Computed values

formula; space group; case; method; remark; result
zinc-blende GaP; F-43m; point defect Vac_Ga, charge 0, spin 3/2, about Td symmetry, nucleus: Ga with 4 P at 2.36 to 2.37 Å, 5.98 Å from the atom with the most spin, mean of 12 alike; r2SCAN on HSE06 geometries; -; net unpaired spin inside the atomic Voronoi polyhedron 0.006 electrons
4H-SiC; -; point defect Vac_Si, 4H polytype, charge -2, spin 1, on the quasi-cubic site of Si, about Cs symmetry, nucleus: Si with 4 C at 1.83 to 1.90 Å, 1.83 Å from the atom with the most spin; r2SCAN on HSE06 geometries; not fully relaxed; net unpaired spin inside the atomic Voronoi polyhedron 0.006 electrons
diamond cubic Si; Fd-3m; Ga on Si's site next to interstitial Fe, charge 0, spin 3/2, about C3v symmetry, nucleus: Si with 1 Ga at 2.33 Å and 3 Si at 2.34 Å, 4.82 Å from the atom with the most spin; PBEsol on HSE06 geometries; -; net unpaired spin inside the atomic Voronoi polyhedron 0.035 electrons
monoclinic HfO2; -; point defect Mo_i, charge +1, spin 1/2, about C1 symmetry, nucleus: Hf with 7 O at 2.10 to 2.26 Å, 2.85 Å from the atom with the most spin; DD-PBE0 on HSE06 geometries; -; net unpaired spin inside the atomic Voronoi polyhedron 0.006 electrons
quartz (SiO2); P3221; point defect N_i, charge 0, spin 1/2, about C1 symmetry, nucleus: Si with 4 O at 1.61 Å, 3.73 Å from the atom with the most spin; DFT-HSE06; -; net unpaired spin inside the atomic Voronoi polyhedron 0.000 electrons
beta-Si3N4; P63/m; (O_N–P_Si) defect complex, charge +1, spin 1/2, on the N site with 3 Si at a mean 1.73 Å, about Cs symmetry, nucleus: Si with 4 N at 1.71 to 1.79 Å, 2.76 Å from the atom with the most spin, mean of 2 alike; r2SCAN on HSE06 geometries; this charge is never the stable one; net unpaired spin inside the atomic Voronoi polyhedron 0.002 electrons
alpha-Al2O3; R-3c; point defect N_i, charge +1, spin 1, about C1 symmetry, nucleus: Al with 5 O at 1.78 to 2.00 Å and 1 N at 1.90 Å, 1.9 Å from the atom with the most spin; DFT-HSE06; "a lower, rearranged state exists; the ground state is unsure"; "net unpaired spin inside the atomic Voronoi polyhedron 0.032 electrons; atomic s spin population ρs (PAW sphere) 0.006 electrons; local p-channel spin population (PAW-sphere projection) 0.014 electrons; atomic d spin population ρd (PAW sphere) 0.012 electrons"
monoclinic HfZrO4 (hafnium zirconium oxide); Pc; point defect Fe_Hf, polar orthorhombic phase, Hf and Zr in alternate (001) planes, charge -1, spin 5/2, about C1 symmetry, nucleus: Hf with 7 O at 2.03 to 2.30 Å, 3.71 Å from the atom with the most spin; PBEsol on HSE06 geometries; -; net unpaired spin inside the atomic Voronoi polyhedron 0.007 electrons
zinc-blende SiGe; -; point defect Fe_i, an ordered alloy, charge +1, spin 3/2, about C3v symmetry, nucleus: Ge with 4 Si at 2.40 to 2.47 Å and 1 Fe at 2.78 Å, 2.78 Å from the atom with the most spin, mean of 3 alike; DFT-HSE06; -; "net unpaired spin inside the atomic Voronoi polyhedron 0.012 electrons; atomic s spin population ρs (PAW sphere) 0.003 electrons; local p-channel spin population (PAW-sphere projection) 0.008 electrons"